Simulation summary

δ-Al₃Ni₂ (space group P3̄m1, #164) was studied in SevenNet-l3i5 (machine-learned potential), where its mean atomic volume equals 13.8 Å³/atom.

Within DFT (LDA), rhombohedral CrNbCN (space group R3m, #160) (remark: doubtful: it includes the strain energy of another functional's geometry) is found to have a heat of formation of -0.65 eV atom⁻¹.